First-principles data

[HSE06] Ir1 Rh3 (Pmmm), neutral point defect Ir_Rh (next to 2 Ir and 10 Rh), Ir-rich limit, 32-atom supercell (remark: doubtful: it includes the strain energy of another functional's geometry): formation energy = 0.0 eV
[GGA-PBEsol] Au1 Cs1 P1 Rb1 (Ama2), neutral point defect Cs_Rb, 32-atom supercell, referenced to the pure elements: formation energy = -0.1 eV
[r2SCAN+rVV10+SOC] Co2 Ge1 Ni2 Si3 (Pm), neutral point defect Va_Si (next to 4 Co, 2 Ni and 2 Si), 32-atom supercell, referenced to the pure elements (remark: doubtful: it includes the strain energy of another functional's geometry): formation energy = 3.4 eV
[PET-OMat-S (machine-learned potential)] ZrFe10Si2 (C2/m), neutral Si vacancy, 26-atom cell, from the pure elements: formation energy = 3.1 eV
[GGA-PBEsol] Ag1 Cl6 Na2 Sb1 (R3), neutral point defect Va_Sb, 40-atom supercell, referenced to the pure elements (remark: doubtful): formation energy = 3.1 eV
[MACE-MPA-0 (machine-learned potential)] Al1 In1 Se2 (Cc), neutral point defect Arᵢ, 32-atom supercell, referenced to the pure elements: formation energy = 0.8 eV
[r2SCAN+D3(BJ)] Cu1 Ti3 (Pm3̄n), neutral point defect Bᵢ, Ti-rich limit, 32-atom supercell: formation energy = 0.7 eV
[HSE06] Hf3SiO8 (P-43m), neutral O vacancy (4-fold site), 48-atom cell, from the pure elements: formation energy = 6.2 eV
[HSE06] Al2 As1 Ga2 P3 (Cmm2), neutral point defect Al_As, 32-atom supercell, referenced to the pure elements (remark: doubtful: it includes the strain energy of another functional's geometry): formation energy = 4.0 eV
[r²SCAN] S4 Se3 Te1 Zn8 (Pmm2), neutral point defect Va_Zn (site 5 of 5), 32-atom supercell, referenced to the pure elements: formation energy = 3.9 eV
[GGA-PBEsol] Al4 Cu3 Mn1 (P4/mmm), neutral point defect Mn_Cu (next to 8 Al and 6 Cu), 32-atom supercell, referenced to the pure elements: formation energy = -0.5 eV
[WC] Ge11 Si2 Sn3 (P3m1), neutral point defect Va_Ge (site 6 of 11), 48-atom supercell, referenced to the pure elements (remark: doubtful: it includes the strain energy of another functional's geometry): formation energy = 1.0 eV
[HSE06] Ba1 Bi2 Zn2 (I4/mmm), neutral point defect Baᵢ, 25-atom supercell, referenced to the pure elements (remark: doubtful: it includes the strain energy of another functional's geometry): formation energy = 2.2 eV
[r²SCAN] Ba3 N1 Sn1 (P6₃/mmc), neutral point defect Va_N, 30-atom supercell, referenced to the pure elements: formation energy = 0.3 eV
[r2SCAN+D3(BJ)-ATM+SOC] Nb2 Pt1 S8 Ti1 (P3m1), neutral point defect Pt_S (site 5 of 8), 36-atom supercell, referenced to the pure elements (remark: doubtful: it includes the strain energy of another functional's geometry): formation energy = 2.5 eV
[r2SCAN+D3(BJ)-ATM] Al2 Ga1 Y8 (P1̄), neutral point defect Va_Al, 33-atom supercell, referenced to the pure elements: formation energy = 2.0 eV
[MS-B86bl] Mo2 Nb1 Se8 Ti1 (Pmm2), neutral point defect Ti_Mo (site 2 of 2), 24-atom supercell, referenced to the pure elements (remark: doubtful: it includes the strain energy of another functional's geometry): formation energy = -0.8 eV
[HSE06] As3 Ca1 Sr1 Zn2 (P1̄), neutral point defect Va_Ca, 28-atom supercell, referenced to the pure elements (remark: doubtful: it includes the strain energy of another functional's geometry): formation energy = 4.1 eV
[HSE06] K2IrF6 (P-3m1), neutral He interstitial, 27-atom cell, from the pure elements (remark: doubtful: it includes the strain energy of another functional's geometry): formation energy = 0.9 eV
[r2SCAN+rVV10] Bi2 Cl2 Mg1 Mn1 S4 (C2/m), neutral point defect Va_Cl, 30-atom supercell, referenced to the pure elements (remark: not the ground state): formation energy = 4.0 eV
[PET-OMat-S (machine-learned potential)] Br1 La5 Sb3 (P6₃/mcm), neutral point defect Va_Br, 36-atom supercell, referenced to the pure elements: formation energy = 3.0 eV
[GGA-PBEsol] K2 Sb2 Se1 Te3 (P1), neutral point defect Se_Te (site 2 of 3), 32-atom supercell, referenced to the pure elements: formation energy = -0.4 eV
[PET-MAD-S 1.6 (machine-learned potential)] C5 Hf2 Mo1 Zr2 (R3m), neutral point defect Mo_Zr (site 2 of 2), 30-atom supercell, referenced to the pure elements: formation energy = 2.1 eV
[GGA-PBEsol] Ag1 Hg2 I5 (P1), neutral point defect Va_I (site 4 of 5), 32-atom supercell, referenced to the pure elements (remark: doubtful): formation energy = 1.6 eV
[WC] W2MoN3 (P-6m2), neutral N interstitial, 24-atom cell, from the pure elements (remark: doubtful: it includes the strain energy of another functional's geometry): formation energy = 2.9 eV
[SevenNet-0 (machine-learned potential)] kapellasite (H₆Cu₃ZnO₆Cl₂), neutral point defect Va_H, 36-atom supercell, referenced to the pure elements: formation energy = 1.8 eV
[HSE06] Al5 N6 Sc1 (P4̄m2), neutral point defect Hᵢ, 48-atom supercell, referenced to the pure elements (remark: doubtful: it includes the strain energy of another functional's geometry): formation energy = 1.9 eV
[GGA-PBEsol] ZrMnPt2 (P4/mmm), neutral Mn vacancy, 32-atom cell, from the pure elements: formation energy = 1.1 eV
[r²SCAN] zirconium(IV) nitride (Zr₃N₄) (R3̄m), neutral point defect Va_N (4-fold site), N-rich limit, 28-atom supercell: formation energy = 2.6 eV
[GAM] As1 Ga8 P7 (P1), neutral point defect Va_Ga (site 2 of 8), 32-atom supercell, referenced to the pure elements (remark: doubtful: it includes the strain energy of another functional's geometry): formation energy = 4.3 eV
[GGA-PBEsol] Ag5 Mg1 Zn2 (I4/mcm), neutral point defect Zn_Mg, 32-atom supercell, referenced to the pure elements: formation energy = 0.3 eV
[r2SCAN+rVV10] As2 Cd1 La2 O2 Zn1 (P4̄m2), neutral point defect Fᵢ, 32-atom supercell, referenced to the pure elements (remark: doubtful: the cell, or its vacuum, may be too small for this result): formation energy = -2.3 eV